Simulation summary

AlN(0001), with three F for every four top Al atoms, surface Al atom (bonded to 3 N, and to Br of the adsorbate; 1.7 Å below the adsorbate-free surface's top heavy atom) beside reacted HBr (split into Br (on Al) and H (on F)), coverage 1.00 per nm² by r2SCAN ΔSCF on r2SCAN+rVV10 geometries (remark: its lab check passed, but had no case like this; the slab has an unscreened polarization field; other products may be lower) → final-state term of ΔE$_B$(Al 2p3/2) relative to the substrate peak 0.06 eV